Relaxed structures from a DFT study of these cases:
- dicarbonyl(methylcyclopentadienyl)(nitrosyl)molybdenum adsorbed on a full inhibitor layer of aniline (bound by aniline → C6H6N* + ½ H2; 4.5 per nm²) on bare TiN(100)
- the reaction Mo(MeCp)(CO)2(NO) → O* + C8H7MoNO2* (Mo(MeCp)(CO)2(NO) = dicarbonyl(methylcyclopentadienyl)(nitrosyl)molybdenum) at a full inhibitor layer of aniline (bound by aniline → C6H6N* + ½ H2; 4.5 per nm²) on bare TiN(100)
- the reaction [C6H6N]* + Mo(MeCp)(CO)2(NO) → [C6H6N]Mo(MeCp)(CO)(NO)* + CO (Mo(MeCp)(CO)2(NO) = dicarbonyl(methylcyclopentadienyl)(nitrosyl)molybdenum) at a full inhibitor layer of aniline (bound by aniline → C6H6N* + ½ H2; 4.5 per nm²) on bare TiN(100)
- dicarbonyl(methylcyclopentadienyl)(nitrosyl)molybdenum adsorbed on a full inhibitor layer of aniline (bound by aniline → C6H6N* + ½ H2; 4.5 per nm²), less one molecule per cell, on bare TiN(100)
- the reaction Mo(MeCp)(CO)2(NO) → O* + C8H7MoNO2* (Mo(MeCp)(CO)2(NO) = dicarbonyl(methylcyclopentadienyl)(nitrosyl)molybdenum) at a full inhibitor layer of aniline (bound by aniline → C6H6N* + ½ H2; 4.5 per nm²), less one molecule per cell, on bare TiN(100)
- the reaction [C6H6N]* + Mo(MeCp)(CO)2(NO) → [C6H6N]Mo(MeCp)(CO)(NO)* + CO (Mo(MeCp)(CO)2(NO) = dicarbonyl(methylcyclopentadienyl)(nitrosyl)molybdenum) at a full inhibitor layer of aniline (bound by aniline → C6H6N* + ½ H2; 4.5 per nm²), less one molecule per cell, on bare TiN(100)

They can include metastable forms and reference structures, such as a clean host or a free molecule. Learned potentials proposed many of the starting structures, and made any amorphous part.

A slab (C56H55MoN89O3Ti80), relaxed in r2SCAN+rVV10 with the first 80 atoms held:
284
Lattice="13.3585 0 0 0 13.3585 0 0 0 30" pbc="T T F"
N 0 0 6
N 6.679 0 6
Ti 4.676 0.668 6
Ti 11.355 0.668 6
N 2.672 1.336 6
N 9.351 1.336 6
Ti 0.668 2.004 6
Ti 7.347 2.004 6
N 5.343 2.672 6
N 12.023 2.672 6
Ti 3.34 3.34 6
Ti 10.019 3.34 6
N 1.336 4.008 6
N 8.015 4.008 6
Ti 6.011 4.676 6
Ti 12.691 4.676 6
N 4.008 5.343 6
N 10.687 5.343 6
Ti 2.004 6.011 6
Ti 8.683 6.011 6
N 0 6.679 6
N 6.679 6.679 6
Ti 4.676 7.347 6
Ti 11.355 7.347 6
N 2.672 8.015 6
N 9.351 8.015 6
Ti 0.668 8.683 6
Ti 7.347 8.683 6
N 5.343 9.351 6
N 12.023 9.351 6
Ti 3.34 10.019 6
Ti 10.019 10.019 6
N 1.336 10.687 6
N 8.015 10.687 6
Ti 6.011 11.355 6
Ti 12.691 11.355 6
N 4.008 12.023 6
N 10.687 12.023 6
Ti 2.004 12.691 6
Ti 8.683 12.691 6
Ti 0 0 8.112
Ti 6.679 0 8.112
N 4.676 0.668 8.112
N 11.355 0.668 8.112
Ti 2.672 1.336 8.112
Ti 9.351 1.336 8.112
N 0.668 2.004 8.112
N 7.347 2.004 8.112
Ti 5.343 2.672 8.112
Ti 12.023 2.672 8.112
N 3.34 3.34 8.112
N 10.019 3.34 8.112
Ti 1.336 4.008 8.112
Ti 8.015 4.008 8.112
N 6.011 4.676 8.112
N 12.691 4.676 8.112
Ti 4.008 5.343 8.112
Ti 10.687 5.343 8.112
N 2.004 6.011 8.112
N 8.683 6.011 8.112
Ti 0 6.679 8.112
Ti 6.679 6.679 8.112
N 4.676 7.347 8.112
N 11.355 7.347 8.112
Ti 2.672 8.015 8.112
Ti 9.351 8.015 8.112
N 0.668 8.683 8.112
N 7.347 8.683 8.112
Ti 5.343 9.351 8.112
Ti 12.023 9.351 8.112
N 3.34 10.019 8.112
N 10.019 10.019 8.112
Ti 1.336 10.687 8.112
Ti 8.015 10.687 8.112
N 6.011 11.355 8.112
N 12.691 11.355 8.112
Ti 4.008 12.023 8.112
Ti 10.687 12.023 8.112
N 2.004 12.691 8.112
N 8.683 12.691 8.112
Ti 4.7 0.651 10.222
Ti 11.379 0.651 10.222
N 2.678 1.329 10.237
N 9.358 1.329 10.237
Ti 0.671 2.003 10.231
Ti 7.35 2.004 10.23
N 5.338 2.678 10.241
N 12.018 2.678 10.241
Ti 3.312 3.355 10.222
Ti 9.991 3.354 10.221
Ti 6.056 4.687 10.23
Ti 12.735 4.687 10.229
N 4.007 5.343 10.248
N 10.687 5.343 10.248
Ti 1.961 6.004 10.221
Ti 8.64 6.005 10.221
Ti 4.7 7.331 10.222
Ti 11.379 7.331 10.221
N 2.678 8.009 10.238
N 9.357 8.009 10.237
Ti 0.67 8.682 10.231
Ti 7.349 8.682 10.231
N 5.338 9.357 10.241
N 12.017 9.357 10.242
Ti 3.311 10.034 10.223
Ti 9.99 10.034 10.223
Ti 6.056 11.365 10.229
Ti 12.735 11.366 10.23
N 4.008 12.022 10.249
N 10.687 12.022 10.249
Ti 1.961 12.684 10.222
Ti 8.641 12.683 10.221
N 6.677 0.006 10.258
N 13.356 0.006 10.259
N 1.338 4.001 10.255
N 8.018 4.002 10.254
N 6.677 6.686 10.259
N 13.356 6.686 10.259
N 1.338 10.681 10.256
N 8.017 10.68 10.256
Ti 2.664 1.342 12.224
Ti 9.343 1.342 12.225
Ti 5.353 2.663 12.224
Ti 12.032 2.664 12.223
Ti 4.001 5.345 12.238
Ti 10.681 5.346 12.238
Ti 2.663 8.02 12.225
Ti 9.344 8.021 12.223
Ti 5.351 9.343 12.224
Ti 12.031 9.343 12.225
Ti 4.002 12.026 12.24
Ti 10.679 12.024 12.239
N 4.647 0.669 12.328
N 11.325 0.668 12.326
N 0.671 2.006 12.33
N 7.352 2.008 12.327
N 3.362 3.331 12.336
N 10.042 3.332 12.331
N 6.007 4.68 12.339
N 12.683 4.679 12.34
N 2.015 6.016 12.325
N 8.695 6.017 12.325
N 4.646 7.348 12.328
N 11.325 7.348 12.326
N 0.671 8.685 12.331
N 7.349 8.684 12.333
N 3.361 10.011 12.336
N 10.039 10.01 12.339
N 6.005 11.358 12.341
N 12.685 11.358 12.342
N 2.016 12.695 12.325
N 8.695 12.695 12.324
Ti 1.368 4.003 12.535
Ti 8.05 4.004 12.533
Ti 6.649 6.671 12.526
Ti 13.329 6.67 12.52
Ti 1.371 10.681 12.534
Ti 8.046 10.679 12.535
Ti 6.654 13.348 12.516
Ti 13.33 13.347 12.523
H 2.814 1.741 14.441
H 9.582 1.775 14.421
H 2.919 8.463 14.445
N 6.602 0.183 14.481
N 13.263 0.176 14.489
N 1.425 4.048 14.496
N 8.124 4.042 14.493
N 6.579 6.85 14.5
N 13.265 6.861 14.489
H 9.447 8.398 14.455
N 1.434 10.714 14.5
N 8.095 10.725 14.501
H 5.131 4.598 14.556
H 11.819 4.601 14.612
H 5.165 11.281 14.627
H 11.844 11.261 14.609
H 0.461 0.981 14.772
H 7.172 0.981 14.76
H 1.044 4.939 14.812
H 7.733 4.924 14.82
H 0.467 7.663 14.771
H 7.132 7.654 14.796
H 1.028 11.592 14.822
H 7.713 11.619 14.809
C 2.433 2.033 15.418
C 9.169 2.035 15.395
C 2.502 8.725 15.417
C 9.114 8.723 15.439
C 5.208 5.107 15.513
C 11.882 5.15 15.547
C 11.895 11.812 15.544
C 5.2 11.856 15.548
C 8.458 3.24 15.552
C 1.747 3.254 15.564
C 5.952 6.301 15.596
C 12.619 6.35 15.593
C 1.769 9.92 15.563
C 8.436 9.951 15.576
C 12.62 13.019 15.592
C 5.936 13.056 15.583
H 3.266 0.293 16.341
H 10.012 0.291 16.304
H 3.383 7.008 16.343
H 9.975 7.002 16.375
C 2.747 1.23 16.504
C 9.478 1.217 16.473
C 2.826 7.923 16.502
C 9.462 7.943 16.531
H 4.16 3.566 16.56
H 10.832 3.649 16.649
C 4.683 4.509 16.649
H 10.849 10.305 16.64
C 11.348 4.598 16.704
H 4.094 10.401 16.658
C 4.622 11.345 16.702
C 11.355 11.259 16.697
C 12.725 0.309 16.84
C 6.031 0.373 16.817
C 12.738 6.995 16.841
H 6.577 1.309 16.859
H 13.253 1.254 16.894
C 1.418 3.642 16.882
C 8.109 3.604 16.872
C 6.092 6.89 16.87
H 13.276 7.934 16.893
C 1.403 10.282 16.88
C 8.142 10.367 16.895
H 7.581 4.538 17.033
H 0.908 4.587 17.035
H 6.645 7.82 16.958
H 0.855 11.205 17.034
H 7.645 11.321 17.046
C 2.412 1.633 17.791
C 9.117 1.593 17.761
C 2.451 8.298 17.787
C 9.168 8.379 17.819
C 8.441 2.798 17.947
C 4.849 5.091 17.9
C 11.498 5.234 17.931
C 11.485 11.902 17.923
C 4.731 12.023 17.911
C 1.753 2.849 17.965
C 5.554 6.288 17.996
C 12.192 6.441 17.986
C 1.743 9.488 17.96
C 8.516 9.6 17.984
C 12.171 13.114 17.98
C 5.443 13.219 17.958
H 2.663 1.008 18.64
H 9.353 0.951 18.599
H 2.705 7.669 18.632
H 9.456 7.775 18.671
H 4.44 4.613 18.781
H 11.081 4.789 18.827
H 11.051 11.466 18.815
H 4.263 11.627 18.803
H 12.272 0.282 18.923
H 5.534 0.406 18.891
H 8.156 3.111 18.946
H 12.312 6.962 18.93
H 5.723 9.334 18.916
H 1.488 3.184 18.962
H 5.688 6.759 18.963
H 1.431 9.799 18.952
H 8.302 9.973 18.979
C 5.578 9.18 19.976
O 8.169 12.487 20.038
H 3.486 9.863 20.292
H 7.542 8.341 20.647
N 7.344 11.905 20.632
C 4.402 9.472 20.705
C 6.543 8.669 20.895
Mo 6.083 10.925 21.497
C 4.835 12.455 21.534
O 4.079 13.323 21.504
C 4.636 9.142 22.074
C 5.964 8.637 22.192
H 3.924 9.229 22.881
C 6.782 11.44 23.271
C 6.592 8.085 23.429
H 7.674 8.208 23.415
H 6.377 7.016 23.512
H 6.204 8.571 24.324
O 7.193 11.677 24.319

A slab (C56H55MoN89O3Ti80), relaxed in r2SCAN+rVV10 with the first 80 atoms held:
284
Lattice="13.3585 0 0 0 13.3585 0 0 0 30" pbc="T T F"
N 0 0 6
N 6.679 0 6
Ti 4.676 0.668 6
Ti 11.355 0.668 6
N 2.672 1.336 6
N 9.351 1.336 6
Ti 0.668 2.004 6
Ti 7.347 2.004 6
N 5.343 2.672 6
N 12.023 2.672 6
Ti 3.34 3.34 6
Ti 10.019 3.34 6
N 1.336 4.008 6
N 8.015 4.008 6
Ti 6.011 4.676 6
Ti 12.691 4.676 6
N 4.008 5.343 6
N 10.687 5.343 6
Ti 2.004 6.011 6
Ti 8.683 6.011 6
N 0 6.679 6
N 6.679 6.679 6
Ti 4.676 7.347 6
Ti 11.355 7.347 6
N 2.672 8.015 6
N 9.351 8.015 6
Ti 0.668 8.683 6
Ti 7.347 8.683 6
N 5.343 9.351 6
N 12.023 9.351 6
Ti 3.34 10.019 6
Ti 10.019 10.019 6
N 1.336 10.687 6
N 8.015 10.687 6
Ti 6.011 11.355 6
Ti 12.691 11.355 6
N 4.008 12.023 6
N 10.687 12.023 6
Ti 2.004 12.691 6
Ti 8.683 12.691 6
Ti 0 0 8.112
Ti 6.679 0 8.112
N 4.676 0.668 8.112
N 11.355 0.668 8.112
Ti 2.672 1.336 8.112
Ti 9.351 1.336 8.112
N 0.668 2.004 8.112
N 7.347 2.004 8.112
Ti 5.343 2.672 8.112
Ti 12.023 2.672 8.112
N 3.34 3.34 8.112
N 10.019 3.34 8.112
Ti 1.336 4.008 8.112
Ti 8.015 4.008 8.112
N 6.011 4.676 8.112
N 12.691 4.676 8.112
Ti 4.008 5.343 8.112
Ti 10.687 5.343 8.112
N 2.004 6.011 8.112
N 8.683 6.011 8.112
Ti 0 6.679 8.112
Ti 6.679 6.679 8.112
N 4.676 7.347 8.112
N 11.355 7.347 8.112
Ti 2.672 8.015 8.112
Ti 9.351 8.015 8.112
N 0.668 8.683 8.112
N 7.347 8.683 8.112
Ti 5.343 9.351 8.112
Ti 12.023 9.351 8.112
N 3.34 10.019 8.112
N 10.019 10.019 8.112
Ti 1.336 10.687 8.112
Ti 8.015 10.687 8.112
N 6.011 11.355 8.112
N 12.691 11.355 8.112
Ti 4.008 12.023 8.112
Ti 10.687 12.023 8.112
N 2.004 12.691 8.112
N 8.683 12.691 8.112
Ti 4.7 0.651 10.222
Ti 11.379 0.651 10.222
N 2.678 1.329 10.237
N 9.358 1.329 10.237
Ti 0.671 2.003 10.231
Ti 7.35 2.003 10.23
N 5.338 2.678 10.241
N 12.018 2.678 10.241
Ti 3.311 3.354 10.222
Ti 9.991 3.354 10.221
Ti 6.056 4.687 10.229
Ti 12.735 4.686 10.229
N 4.007 5.343 10.248
N 10.687 5.343 10.248
Ti 1.961 6.004 10.221
Ti 8.64 6.005 10.221
Ti 4.7 7.331 10.222
Ti 11.379 7.331 10.221
N 2.678 8.009 10.238
N 9.357 8.009 10.237
Ti 0.67 8.682 10.231
Ti 7.349 8.682 10.231
N 5.338 9.357 10.241
N 12.017 9.357 10.242
Ti 3.311 10.034 10.223
Ti 9.99 10.034 10.223
Ti 6.056 11.365 10.229
Ti 12.736 11.365 10.23
N 4.008 12.022 10.249
N 10.687 12.022 10.249
Ti 1.961 12.684 10.222
Ti 8.641 12.683 10.221
N 6.677 0.006 10.258
N 13.356 0.006 10.259
N 1.338 4.001 10.255
N 8.018 4.002 10.254
N 6.677 6.686 10.259
N 13.356 6.686 10.258
N 1.338 10.681 10.256
N 8.017 10.68 10.256
Ti 2.664 1.342 12.225
Ti 9.343 1.342 12.225
Ti 5.354 2.662 12.224
Ti 12.032 2.663 12.224
Ti 4.001 5.345 12.238
Ti 10.681 5.346 12.238
Ti 2.663 8.02 12.225
Ti 9.343 8.021 12.223
Ti 5.351 9.343 12.225
Ti 12.031 9.342 12.225
Ti 4.002 12.025 12.24
Ti 10.68 12.024 12.239
N 4.647 0.668 12.328
N 11.325 0.668 12.326
N 0.671 2.006 12.33
N 7.352 2.007 12.327
N 3.361 3.331 12.335
N 10.042 3.332 12.332
N 6.007 4.679 12.338
N 12.684 4.679 12.341
N 2.015 6.016 12.325
N 8.694 6.017 12.324
N 4.646 7.348 12.328
N 11.325 7.348 12.327
N 0.671 8.685 12.33
N 7.349 8.684 12.332
N 3.361 10.011 12.336
N 10.039 10.011 12.338
N 6.005 11.358 12.342
N 12.685 11.358 12.342
N 2.016 12.695 12.325
N 8.696 12.694 12.324
Ti 1.368 4.003 12.534
Ti 8.05 4.004 12.533
Ti 6.649 6.67 12.525
Ti 13.329 6.669 12.52
Ti 1.371 10.681 12.534
Ti 8.046 10.679 12.535
Ti 6.654 13.347 12.516
Ti 13.33 13.347 12.524
H 2.824 1.746 14.44
H 9.577 1.771 14.427
H 9.486 8.415 14.445
H 2.92 8.464 14.45
N 6.606 0.184 14.482
N 13.263 0.174 14.489
N 1.425 4.047 14.496
N 8.123 4.042 14.492
N 6.58 6.848 14.498
N 13.268 6.861 14.489
N 1.431 10.713 14.5
N 8.095 10.72 14.502
H 5.128 4.596 14.558
H 11.819 4.603 14.613
H 5.157 11.289 14.631
H 11.83 11.266 14.61
H 0.465 0.977 14.773
H 7.178 0.981 14.758
H 1.042 4.937 14.812
H 7.731 4.925 14.817
H 7.137 7.648 14.794
H 0.471 7.663 14.77
H 1.022 11.59 14.821
H 7.708 11.609 14.816
C 2.439 2.035 15.417
C 9.171 2.039 15.402
C 2.505 8.729 15.422
C 9.13 8.719 15.427
C 5.206 5.106 15.513
C 11.886 5.15 15.548
C 11.887 11.816 15.545
C 8.459 3.245 15.555
C 1.749 3.253 15.563
C 5.952 6.299 15.595
C 12.626 6.349 15.594
C 1.769 9.922 15.565
C 8.436 9.938 15.572
C 5.197 11.864 15.552
C 12.62 13.018 15.594
C 5.941 13.06 15.586
H 3.279 0.299 16.34
H 10.02 0.302 16.319
H 3.392 7.017 16.351
H 9.999 6.997 16.353
C 2.756 1.233 16.503
C 9.485 1.229 16.484
C 2.833 7.931 16.509
C 9.474 7.93 16.515
H 4.158 3.568 16.563
H 10.833 10.315 16.642
H 10.835 3.65 16.651
C 4.681 4.51 16.65
C 11.354 4.598 16.706
H 4.084 10.418 16.664
C 11.347 11.266 16.699
C 4.618 11.358 16.707
C 12.733 0.306 16.842
C 6.043 0.377 16.819
C 12.75 6.991 16.843
H 13.267 1.247 16.896
H 6.596 1.308 16.86
C 1.418 3.64 16.881
C 8.114 3.616 16.873
C 6.095 6.889 16.869
H 13.29 7.929 16.895
C 1.402 10.287 16.881
C 8.129 10.338 16.892
H 7.585 4.549 17.03
H 0.904 4.583 17.035
H 6.651 7.817 16.955
H 0.85 11.208 17.033
H 7.623 11.286 17.05
C 2.419 1.634 17.79
C 9.13 1.613 17.771
C 2.459 8.31 17.794
C 9.166 8.349 17.804
C 4.85 5.094 17.901
C 11.508 5.233 17.934
C 11.485 11.906 17.927
C 4.734 12.035 17.916
C 1.755 2.848 17.965
C 8.451 2.817 17.952
C 5.557 6.289 17.995
C 12.205 6.438 17.988
C 1.746 9.497 17.963
C 8.502 9.563 17.977
C 12.179 13.112 17.983
C 5.454 13.227 17.961
H 2.672 1.01 18.638
H 9.372 0.978 18.613
H 2.717 7.685 18.64
H 9.451 7.739 18.652
H 4.44 4.618 18.783
H 11.092 4.788 18.83
H 11.051 11.471 18.819
H 4.264 11.643 18.809
H 12.287 0.278 18.927
H 5.55 0.414 18.894
H 8.169 3.136 18.95
H 12.329 6.956 18.933
H 5.649 9.335 18.926
H 1.489 3.181 18.962
H 5.693 6.761 18.962
H 1.434 9.809 18.955
H 8.279 9.922 18.974
O 8.173 12.45 19.941
C 5.527 9.193 19.991
H 3.461 9.936 20.353
H 7.481 8.301 20.619
N 7.36 11.886 20.568
C 4.377 9.523 20.746
C 6.498 8.66 20.889
Mo 6.114 10.934 21.484
O 4.169 0.021 21.558
C 4.905 12.494 21.562
C 4.635 9.196 22.111
C 5.951 8.653 22.2
H 3.946 9.308 22.935
C 6.894 11.433 23.229
C 6.593 8.09 23.425
H 7.679 8.159 23.371
H 6.329 7.035 23.533
H 6.262 8.609 24.324
O 7.355 11.658 24.259

A slab (C50H49MoN88O3Ti80), relaxed in r2SCAN+rVV10 with the first 80 atoms held:
271
Lattice="13.3585 0 0 0 13.3585 0 0 0 30" pbc="T T F"
N 0 0 6
N 6.679 0 6
Ti 4.676 0.668 6
Ti 11.355 0.668 6
N 2.672 1.336 6
N 9.351 1.336 6
Ti 0.668 2.004 6
Ti 7.347 2.004 6
N 5.343 2.672 6
N 12.023 2.672 6
Ti 3.34 3.34 6
Ti 10.019 3.34 6
N 1.336 4.008 6
N 8.015 4.008 6
Ti 6.011 4.676 6
Ti 12.691 4.676 6
N 4.008 5.343 6
N 10.687 5.343 6
Ti 2.004 6.011 6
Ti 8.683 6.011 6
N 0 6.679 6
N 6.679 6.679 6
Ti 4.676 7.347 6
Ti 11.355 7.347 6
N 2.672 8.015 6
N 9.351 8.015 6
Ti 0.668 8.683 6
Ti 7.347 8.683 6
N 5.343 9.351 6
N 12.023 9.351 6
Ti 3.34 10.019 6
Ti 10.019 10.019 6
N 1.336 10.687 6
N 8.015 10.687 6
Ti 6.011 11.355 6
Ti 12.691 11.355 6
N 4.008 12.023 6
N 10.687 12.023 6
Ti 2.004 12.691 6
Ti 8.683 12.691 6
Ti 0 0 8.112
Ti 6.679 0 8.112
N 4.676 0.668 8.112
N 11.355 0.668 8.112
Ti 2.672 1.336 8.112
Ti 9.351 1.336 8.112
N 0.668 2.004 8.112
N 7.347 2.004 8.112
Ti 5.343 2.672 8.112
Ti 12.023 2.672 8.112
N 3.34 3.34 8.112
N 10.019 3.34 8.112
Ti 1.336 4.008 8.112
Ti 8.015 4.008 8.112
N 6.011 4.676 8.112
N 12.691 4.676 8.112
Ti 4.008 5.343 8.112
Ti 10.687 5.343 8.112
N 2.004 6.011 8.112
N 8.683 6.011 8.112
Ti 0 6.679 8.112
Ti 6.679 6.679 8.112
N 4.676 7.347 8.112
N 11.355 7.347 8.112
Ti 2.672 8.015 8.112
Ti 9.351 8.015 8.112
N 0.668 8.683 8.112
N 7.347 8.683 8.112
Ti 5.343 9.351 8.112
Ti 12.023 9.351 8.112
N 3.34 10.019 8.112
N 10.019 10.019 8.112
Ti 1.336 10.687 8.112
Ti 8.015 10.687 8.112
N 6.011 11.355 8.112
N 12.691 11.355 8.112
Ti 4.008 12.023 8.112
Ti 10.687 12.023 8.112
N 2.004 12.691 8.112
N 8.683 12.691 8.112
N -0.001 0.007 10.241
Ti 4.691 0.655 10.226
Ti 11.347 0.654 10.234
N 2.677 1.328 10.246
N 9.353 1.334 10.243
Ti 0.685 2.03 10.216
Ti 7.354 1.987 10.228
N 5.342 2.676 10.24
N 12.015 2.676 10.24
Ti 3.319 3.344 10.227
Ti 9.989 3.37 10.236
Ti 6.056 4.688 10.235
Ti 12.717 4.684 10.218
N 4.007 5.342 10.244
N 10.684 5.348 10.247
Ti 1.961 6.001 10.228
Ti 8.647 6.004 10.222
Ti 4.695 7.333 10.221
Ti 11.382 7.326 10.226
N 2.676 8.006 10.239
N 9.359 8.012 10.249
Ti 0.677 8.69 10.232
Ti 7.347 8.676 10.23
N 12.017 9.349 10.239
N 5.339 9.358 10.241
Ti 3.311 10.03 10.223
Ti 9.991 10.047 10.226
Ti 12.723 11.341 10.222
Ti 6.053 11.368 10.235
N 4.015 12.02 10.246
N 10.689 12.023 10.244
Ti 1.992 12.676 10.228
Ti 8.654 12.678 10.221
N 6.678 0.001 10.259
N 1.338 4.008 10.25
N 8.015 4 10.257
N 0 6.686 10.255
N 6.677 6.684 10.26
N 1.338 10.684 10.257
N 8.014 10.68 10.257
Ti 9.359 1.331 12.24
Ti 5.35 2.653 12.22
Ti 12.03 2.666 12.221
Ti 3.997 5.351 12.237
Ti 2.653 8.029 12.236
Ti 9.346 8.019 12.236
Ti 5.351 9.336 12.218
Ti 12.043 9.341 12.226
Ti 3.999 12.033 12.242
Ti 13.351 13.356 12.229
N 4.651 0.666 12.333
Ti 2.652 1.345 12.269
N 0.659 1.99 12.317
N 7.351 1.983 12.304
N 3.363 3.341 12.339
N 6.01 4.676 12.34
N 12.676 4.663 12.305
Ti 10.682 5.367 12.273
N 8.69 6.021 12.323
N 4.646 7.35 12.321
N 11.351 7.362 12.308
N 0.673 8.694 12.334
N 7.348 8.68 12.334
N 3.36 10.016 12.333
N 10.031 9.999 12.314
N 12.685 11.358 12.347
Ti 10.689 12.039 12.265
N 2.001 12.7 12.347
N 8.706 12.696 12.322
N 11.362 0.675 12.389
N 10.027 3.344 12.35
N 2.009 6.015 12.36
N 6.014 11.351 12.354
Ti 1.36 3.994 12.495
Ti 8.03 3.991 12.514
Ti 0.002 6.636 12.479
Ti 6.656 6.674 12.504
Ti 1.361 10.698 12.532
Ti 8.047 10.685 12.523
Ti 6.667 13.355 12.541
H 10.798 11.017 14.161
H 3.128 2.004 14.438
H 10.008 2.244 14.425
H 4.936 4.723 14.439
H 3.014 8.604 14.375
N 6.596 0.24 14.501
N 1.234 3.874 14.462
N 7.898 3.891 14.485
N 13.239 6.64 14.485
N 6.536 6.884 14.495
N 8.149 10.736 14.505
N 1.432 10.768 14.52
H 5.189 11.307 14.548
H 11.074 5.048 14.593
H 7.123 1.061 14.794
H 7.144 4.489 14.81
H 0.646 4.627 14.83
H 7.113 7.66 14.812
H 0.633 7.199 14.888
H 1.083 11.641 14.908
C 10.933 6.062 14.986
H 7.241 10.642 14.955
C 2.281 1.781 15.093
C 12.051 6.912 15.122
C 10.414 11.421 15.093
C 1.294 2.78 15.276
H 8.842 5.786 15.339
C 2.455 8.706 15.305
C 9.553 2.365 15.404
C 5.012 5.211 15.407
C 9.059 11.195 15.419
C 5.839 6.349 15.547
C 9.689 6.441 15.487
C 1.705 9.879 15.526
C 5.241 11.829 15.499
C 8.464 3.244 15.554
C 5.952 13.046 15.579
H 12.375 11.954 15.75
H 3.129 13.29 15.772
C 2.333 0.655 15.908
C 11.885 8.091 15.873
H 12.744 8.735 16.027
C 11.339 11.826 16.047
H 3.214 6.869 16.088
C 9.536 7.642 16.168
H 10.96 1.064 16.334
C 0.368 2.584 16.323
H 3.758 3.755 16.347
C 2.647 7.765 16.306
C 10.653 8.445 16.39
C 10.123 1.73 16.494
H 12.956 3.333 16.484
C 4.375 4.634 16.499
H 4.16 10.301 16.541
H 8.575 7.931 16.575
C 4.67 11.253 16.629
C 6.005 0.318 16.84
C 5.94 6.899 16.846
C 1.239 10.091 16.841
C 8.688 11.421 16.764
C 1.401 0.48 16.925
H 6.544 1.255 16.928
C 7.981 3.455 16.865
H 7.143 4.129 17.014
H 6.512 7.809 16.989
H 10.558 9.36 16.96
C 0.425 1.458 17.125
H 0.667 10.986 17.053
H 7.659 11.252 17.059
C 10.956 12.02 17.365
C 2.136 7.975 17.581
H 1.47 12.981 17.582
C 9.619 11.81 17.708
C 9.628 1.938 17.776
C 4.528 5.169 17.773
C 1.455 9.161 17.843
H 13.056 1.342 17.922
C 8.554 2.807 17.947
C 5.309 6.315 17.928
C 4.748 11.884 17.864
C 5.411 13.108 17.952
H 9.706 5.637 18.074
H 12.311 6.534 18.057
H 11.681 12.314 18.115
H 2.292 7.235 18.356
H 10.066 1.427 18.624
H 4.035 4.712 18.622
H 4.303 11.429 18.74
H 9.296 11.945 18.735
O 7.461 9.239 18.825
H 1.062 9.358 18.834
H 5.477 0.263 18.905
H 8.155 2.98 18.939
H 5.415 6.776 18.905
H 12.912 5.146 18.968
C 9.872 5.717 19.138
C 12.434 6.126 19.06
N 8.337 8.71 19.403
H 13.114 6.775 19.612
O 11.929 9.79 19.562
C 11.12 5.987 19.756
C 11.053 9.088 19.824
H 7.84 5.35 19.992
C 8.887 5.559 20.156
Mo 9.634 7.797 20.285
C 10.901 6.007 21.166
C 9.521 5.737 21.41
H 11.66 6.167 21.918
C 9.297 8.806 21.948
H 9.049 5.671 22.378
O 9.089 9.362 22.935
